{"formula": "Sr3RhZn2", "sg": "Pnma", "xc": "r²SCAN+rVV10", "volume per atom [Å³/atom]": 29.5}